| Compound | Space group | System | Theory | Remark | Result |
|---|---|---|---|---|---|
| splitting of CH2CH* into CH2* and CH* on the (010) face of NiSi terminated by nickel and silicon (b the shortest axis, c the longest) | - | - | harmonic transition-state theory on optB88-vdW//rev-vdW-DF2 | the same calculation in rev-vdW-DF2 missed its lab check on barriers; the surface itself rearranges; the barrier may be too low, as DFT didn't follow the whole path | log10 of the forward rate constant in s⁻¹ (200 °C) -1.3; log10 of the forward rate constant in s⁻¹ (300 °C) 1.2; log10 of the forward rate constant in s⁻¹ (400 °C) 2.9; log10 of the backward rate constant in s⁻¹ (300 °C, per site at unit coverages) -2.0 |
| silylation channel of the gas-phase HfCl4 + SiH2Cl2 reaction leading to Hf(SiHCl2)Cl3 + HCl | - | - | CCSD(T)//ωB97X-D3(BJ) | not checked against measurements; its basis overbinds saddles with such heavy atoms, so the barrier is probably too low | activation enthalpy at 298 K (from separated reactants, singlet path) 197.1 kJ/mol |
| gas-phase dissociative electron attachment e⁻ + MeSH → SMe⁻ + H | - | parent molecule: methanethiol | CCSD(T)//ωB97X-D3(BJ) | not checked against measurements | thermochemical threshold energy at 0 K 1.86 eV |
| bare (100) face of TiN | - | reaction [C4H7O]* + Ru(EtCp)(dmpd) → dmpd* + [C4H7O]Ru(EtCp)* (Ru(EtCp)(dmpd) = (2,4-dimethylpentadienyl)(ethylcyclopentadienyl)ruthenium) at a full inhibitor layer of butanal (bound by butanal → C4H7O* + ½ H2; 5.6 per nm²), less one molecule per cell,, 1.78 nm² cell, gas at 10 Pa | transition-state theory on r2SCAN+rVV10 | not checked against measurements; a structure isn't fully relaxed; from a constrained structure, not a true saddle; the final products' energy is unknown; with estimated vibrations | log10 of the net rate per site in s⁻¹, ignoring competing reactions (150 °C) -50.5; log10 of the net rate per site in s⁻¹, ignoring competing reactions (250 °C) -41.1; log10 of the net rate per site in s⁻¹, ignoring competing reactions (350 °C) -34.7 |
| perovskite phase of SrTiO3 | - | (001) film clamped to the lattice of SrNbO3, space group Ima2, pseudocubic axes a ≤ b | r2SCAN+rVV10 | not checked against measurements; omits the quantum motion that keeps real SrTiO3 non-polar | mean polar displacement of Ti along a 0.147 Å; mean polar displacement of Ti along b 0.147 Å; mean polar displacement of Ti along c 0.000 Å |
| clean Si(001)-2×1 with one Ga atom just underneath the site | - | reaction AsH3(g) → AsH2* + H* (dissociative adsorption) at the two atoms of one dimer (bare Si and bare Si), 2.36 nm² cell | transition-state theory on r2SCAN+rVV10 | this method missed its lab check on barriers; the adsorbed state is at another site | log10 of the rate constant of crossing the barrier in s⁻¹ (from the adsorbed state, 400 °C) 8.5; log10 of the rate constant of crossing the barrier in s⁻¹ (from the adsorbed state, 600 °C) 9.5; log10 of the rate constant of crossing the barrier in s⁻¹ (from the adsorbed state, 800 °C) 10.0; log10 of the rate constant of crossing the barrier in s⁻¹ (from the adsorbed state, 1000 °C) 10.5 |
| beta-gallium(III) oxide | C2/m | arsenic substitutional on gallium, octahedral Ga site, neutral, 1e20 defects/cm³ | PBEsol (partly with r2SCAN force constants) + T-matrix and Boltzmann transport | the same calculation in r2SCAN missed its lab check | mean phonon-defect scattering rate (1.5 THz) 1.1 ns⁻¹; mean phonon-defect scattering rate (2 THz) 4.9 ns⁻¹; mean phonon-defect scattering rate (3 THz) 41 ns⁻¹; mean phonon-defect scattering rate (4 THz) 50 ns⁻¹; mean phonon-defect scattering rate (6 THz) 40 ns⁻¹ |
| heavily doped SiGe (F-43m) with 0.926% substitution of Ge by Bi ([Bi] = 2.2×10²⁰ cm⁻³) | - | ordered alloy, periodic array of neutral dopants, at the undoped r2SCAN lattice, no spin-orbit coupling | LAK on r2SCAN geometries | the same calculation in HSE06 missed its lab check | theoretical change in the band gap (undoped host with as many electrons in jellium) -0.001 eV; optical effective mass (undoped host with as many electrons in jellium) 0.319 m_e; unscreened plasma energy (undoped host with as many electrons in jellium) 0.968 eV |
| pair of neutral K and Pt atoms in vacuum | - | lowest electronic state found, the interaction energy over the bare nuclei's repulsion | scalar-relativistic r2SCAN | not checked against measurements | screening function (0.7 Å apart) 0.0216; screening function (0.8 Å apart) 0.0146; screening function (0.9 Å apart) 0.00987 |
| hafnon (hafnium silicate) | - | oxygen vacancy, charge -1, spin 1/2, about Cs symmetry, nucleus: O with 1 Si at 1.62 Å and 2 Hf at 2.10 to 2.24 Å, 2.24 Å from the atom with the most spin, mean of 2 alike | r2SCAN on HSE06 geometries | this charge is never the stable one; in a test radical the isotropic part was over 25% off the all-electron value | isotropic ¹⁷O hyperfine coupling a -14.5 MHz; axial ¹⁷O hyperfine coupling b (A∥ = a + 2b) -3.96 MHz |
| clean Cu(111) surface | - | reaction Hf(OiPr)4 → Hf(OiPr)3* + OiPr* (Hf(OiPr)4 = tetraisopropoxohafnium) at a full inhibitor layer of aniline (bound by aniline → C6H6N* + ½ H2; 5.4 per nm²), less one molecule per cell,, 1.48 nm² cell, gas at 10 Pa | transition-state theory on optB88-vdW//r2SCAN+rVV10 | not checked against measurements; from a constrained structure, not a true saddle; with estimated vibrations | log10 of the rate constant of the reaction from the adsorbed state in s⁻¹ (250 °C) -20.1 |
| CH4 adsorbed on Ni-terminated δ-Ni2Si(100) (axes b < a < c) | - | - | RPBE//rev-vdW-DF2 | the same calculation in rev-vdW-DF2 missed its lab check | adsorption energy (negative if bound) 0.08 eV |
| SiCl2 adsorbed on Mo(110) | - | - | detailed balance with unit sticking on r2SCAN+rVV10//rev-vdW-DF2 | the same calculation in rev-vdW-DF2 missed its lab check on binding energies | log10 of the desorption rate constant in s⁻¹ (200 °C) -19.3; log10 of the desorption rate constant in s⁻¹ (300 °C) -13.1; log10 of the desorption rate constant in s⁻¹ (400 °C) -8.7 |
| a-InGaZnO (In:Ga:Zn = 1:1:2) | - | In atom (neighbours O at 2.11, 2.14, 2.21, 2.24, 2.31 and 2.40 Å; nearest metal Zn at 2.90 Å; 3.91 Å from the defect) at an O vacancy (charge +1; the missing O was bonded to 2 In and 2 Zn; nearest metals Zn at 2.0 Å, In at 2.1 Å, In at 2.3 Å, Zn at 2.4 Å and In at 3.2 Å) | HSE06 on r2SCAN geometries | not checked against measurements; a learned potential made the glass; this method's Ga and In couplings were 30 to 70% too small in two measured radicals; the isotropic part lacks core polarization; this form is never the stable one in HSE06 | isotropic ¹¹⁵In hyperfine coupling 101 MHz; principal ¹¹⁵In hyperfine value (smallest in size) 100 MHz; principal ¹¹⁵In hyperfine value (middle in size) 100 MHz; principal ¹¹⁵In hyperfine value (largest in size) 104 MHz |
| N_O in a-InGaZnO4 | - | at an O site originally bonded to Zn at 1.96 Å, In at 2.03 Å, In at 2.08 Å | DFT-r2SCAN | a learned potential made the glass; not checked against measurements, and a related check on crystals missed; the RPA puts such levels lower in energy; one site in one model; in a larger cell the conduction band may take its electrons | transition level below conduction band (+1/-1) 0.60 eV |
| gaseous IrCp(N2) | - | name: (cyclopentadienyl)(dinitrogen)iridium | ωB97X-D3(BJ) | - | Hirshfeld charge on the Ir atom 0.01 e; Hirshfeld charge on the cyclopentadienyl ligand 0.00 e; Hirshfeld charge on the dinitrogen ligand -0.02 e; Hirshfeld spin population on the Ir atom 1.41; Hirshfeld spin population on the cyclopentadienyl ligand 0.39; Hirshfeld spin population on the dinitrogen ligand 0.21 |
| otherwise H-covered Si(110) | - | band of the symmetric Si-H stretch of SiH2 bonded to C and Si (one mode per cell) at the reacting site before the step SiH2CH3* → SiH* + CH4(g) (at two bonded surface atoms (Si-SiH2CH3 and Si-H)), 1.3 nm² cell | DFT-PBEsol | not checked against measurements; rough, from few k-points | infrared intensity (per cell, summed over both in-plane directions) 170 km/mol |
| a-InGaZnO (In:Ga:Zn = 5:1:6) | - | In atom (bonded to 6 O; to 5 O without the defect; 3.94 Å from the defect) at interstitial H (charge -1; as H on metal; nearest metals Zn at 1.7 Å, Zn at 1.8 Å, In at 2.6 Å, In at 2.9 Å and Ga at 3.0 Å) | HSE06 on r2SCAN geometries | such values missed their lab check, which had only other elements; a learned potential made the glass; usually not the lowest form at this charge | quadrupole coupling C_Q of ¹¹⁵In 356 MHz |
| gaseous SO2Br2⁻ | - | doublet, anion of: dibromodioxosulfur | ωB97X-D3(BJ) | - | S-O distance (center to ligand) 1.440 Å; S-Br distance (center to ligand) 2.528 Å; Br-S-Br angle 118 degrees; Br-S-O angle 106 degrees; O-S-O angle 117 degrees |
| 3C-silicon carbide | F-43m | defect pair of a boron substitutional on carbon and a boron substitutional on silicon, in its lowest form at each charge | DFT-HSE06 | not checked against measurements | relaxation volume (charge 0) 0.0 Å³; slope of the formation energy with tensile biaxial strain in the (001) plane (charge 0) 0 meV/%; slope of the formation energy with tensile strain under uniaxial stress along [110] (charge 0, minimum over orientations) -1 meV/%; slope of the formation energy with tensile strain under uniaxial stress along [110] (charge 0, maximum over orientations) 1 meV/% |
| H12Si108 model of a-Si:H with 10% H | - | reaction Si-H + H2 → Si-H + H2 of one molecule with one Si-H bond, at one 1.5 Å bond picked for a low product, with the attacked Si bonded to 1 H and 3 Si, and the leaving H to 1 Si | r2SCAN+rVV10 | a learned potential made the glass; some cells of the glass have a lower form; counted from a lower form of the glass | zero-point correction to the energy of the molecule beside the bond before it reacts (relative to the free gas and the empty glass) 0.03 eV |
| a-InGaZnO (In:Ga:Zn = 4:1:1) | - | In atom (bonded to 4 O and 1 H; to 5 O without the defect; 2.06 Å from the defect) at an O vacancy holding two H (charge 0; as two H on metals; the missing O was bonded to 4 In; nearest metals In at 2.2 Å, In at 2.2 Å, In at 2.2 Å, In at 2.3 Å and In at 3.7 Å) | DFT-r2SCAN | not checked against measurements; a learned potential made the glass; includes a lasting rearrangement of the glass; with the core hole its sign may differ | initial-state In 1s binding-energy shift (relative to its element's mean in the defect-free film) 0.51 eV; initial-state In 1s binding-energy shift (relative to the same atom without the defect) 0.17 eV |
| initially bare Al(100), after adsorbing 9.4 H per nm² | - | 1.27 nm² cell | rev-vdW-DF2//r2SCAN+rVV10 | r2SCAN+rVV10 missed its lab check on level shifts | work function 4.36 eV; change in work function from the unmodified surface -0.08 eV |
| Rh | Fm-3m | interstitial Br, most stable site, Br next to 6 Rh | DFT-r2SCAN | - | vibrational energy ħω of Br in the fixed host (lowest of three modes) 36 meV; vibrational energy ħω of Br in the fixed host (middle of three modes) 36 meV; vibrational energy ħω of Br in the fixed host (highest of three modes) 36 meV |